Task: estimate the mBEEF result for zirconium tantalum carbide (ZrTaC) [P2/m, monoclinic] (remark: doubtful: it includes the strain energy of another functional's geometry).
Answer: mixing energy relative to Zr2C and Ta2C in the P-3m1 structure 48.45 meV/atom